Simulation summary

We ran PBEsol on Co_Fe in FeRhNi6 (P4/mmm) (substitution level 1/4) and found that its a-axis lattice constant is 5.002 Å, its cell parameter along the c axis is 3.509 Å, its mean dopant-site bond length (CN = 12) is 2.473 Å and its relative variation of the volume per atom is -0.245 %.
When Al substituting for Ru in RuO2 (Pa-3) (1 in 8) is calculated with r2SCAN, the a-axis lattice constant is 4.818 Å, the mean dopant-site bond length (CN = 6) is 1.954 Å and the relative variation of the volume per atom is -1.244 %.